Simulation summary

compound	symmetry	theory	bulk modulus B [GPa]
CaAl2SiS6	Cmce	GGA-PBEsol	36